First-principles data

We ran LC-ωPBE-D3(BJ)/SMD//B3LYP-D4 on Si-O bond breaking by OH⁻(aq) in SiO2 modeled as a SiF3-OSiH3 cluster (no further explicit waters, etchant at 1 mol/L, associative path) (remark: this method missed its lab check; the change with temperature is unreliable; with so few waters the barrier may be far off) and found that its log10 of the per-bond transition state theory rate in s⁻¹ at 80 °C in 1 M etchant is -1.6.
When zinc–oxygen bond breaking in Zn(OH)(H2O)2–OSn(OH)3 on reaction with HF in water (cluster model of an oxide of indium, gallium, zinc or tin, for example IGZO or ITO) (3 further explicit waters, etchant at 1 mol/L, a path on which the metal first binds the new group) is calculated with LC-ωPBE-D3(BJ)/SMD//B3LYP-D4 (remark: this method missed its lab check; the change with temperature is unreliable; the metal has fewer neighbors than in many solids, so may react far more easily than its film; the metal may hold too few waters; ωB97M-V's barriers on metals are below measured ones; forms with a further bridge, which can be much lower, were left out), the log10 of the per-bond transition state theory rate in s⁻¹ at 80 °C in 1 M etchant is 6.6.
When Si–O bond cleavage in SiF3-OSi(OH)3 (a cluster model of SiO2) by HF in aqueous solution (6 further explicit waters, etchant at 1 mol/L, associative path) is calculated with r2SCAN-D4/SMD//B3LYP-D4 (remark: this method missed its lab check; the change with temperature is unreliable), the log10 of the per-bond transition state theory rate in s⁻¹ at 80 °C in 1 M etchant is 8.7.
When the aqueous cleavage of the Ge-Ge bond of Ge(OGeH3)(GeH3)2-GeH3 (a cluster model of germanium under its native oxide) by water (3 further explicit waters, in pure water, associative path) is calculated with PBE0-D3(BJ)/SMD//B3LYP-D4 (remark: this method missed its lab check; the change with temperature is unreliable; ωB97M-V's barriers for Ge and SiGe are far above those from measured etch rates), the log10 of the pseudo-first-order Eyring rate constant per bond in s⁻¹ at 80 °C in pure water is -9.2 and the log10 of the pseudo-first-order Eyring rate constant per bond in s⁻¹ at 160 °C in pure water is -6.8.
We ran PBE0-D3(BJ)/SMD//B3LYP-D4 on the H3PO4-assisted attack of water on Si(OH)3-OAl(OH)2(H2O) (a cluster representing aluminum silicate) that breaks the Si–O bond in aqueous solution (3 further explicit waters, etchant at 1 mol/L, associative path) (remark: this method missed its lab check; the change with temperature is unreliable; the metal has fewer neighbors than in many solids, so may react far more easily than its film; the metal may hold too few waters; forms with a further bridge, which can be much lower, were left out) and found that its log10 of the per-bond transition state theory rate in s⁻¹ at 80 °C in 1 M etchant is 2.3 and its log10 of the per-bond transition state theory rate in s⁻¹ at 160 °C in 1 M etchant is 3.5.
When the aqueous cleavage of the Ge-O bond of GeH(SiH3)2-OH (a cluster model of SiGe) by HF with H3O⁺ (3 further explicit waters, etchant at 1 mol/L, its parts already together, associative path) is calculated with PBE0-D3(BJ)/SMD//B3LYP-D4 (remark: this method missed its lab check; the change with temperature is unreliable; rough, as its top isn't a saddle), the log10 of the reaction rate per bond in 1/s from the Eyring equation at 80 °C with the preassociated etchant complex at 1 M is 9.0.
We ran LC-ωPBE-D3(BJ)/SMD//B3LYP-D4 on the aqueous oxidation of the Ge-Ge bond of GeH(OH)2-GeH3 (a cluster model of germanium) by ClO⁻ (3 further explicit waters, etchant at 1 mol/L, multistep oxidation) (remark: this method missed its lab check; the change with temperature is unreliable; only the oxidant's O transfer was searched, and its Cl transfer may be much faster; ωB97M-V's barriers for Ge and SiGe are far above those from measured etch rates) and found that its log10 of the per-bond transition state theory rate in s⁻¹ at 80 °C in 1 M etchant is -6.2.
When the wet-etch step in which aqueous OH⁻ breaks the Si-H bond of the silicon model cluster Si(SiH3)3-H (1 further explicit water, etchant at 1 mol/L, associative path) is calculated with r2SCAN-D4/SMD//B3LYP-D4 (remark: this method missed its lab check; the change with temperature is unreliable; with so few waters the barrier may be far off), the log10 of the per-bond transition state theory rate in s⁻¹ at 80 °C in 1 M etchant is 4.6.